Q: What does r²SCAN+rVV10 give for Bi (I41/amd) (no spin)?
A: The theoretical band gap is 0.00 eV.
In the lab, Bi (phase not stated) shows a band gap of 0.8 eV (monolayer, planar honeycomb bonded to SiC(0001), topologically nontrivial gap).

Q: What does r²SCAN+U give for BiMg2Fe3O9 (P6322)?
A: The theoretical band gap is 1.51 eV.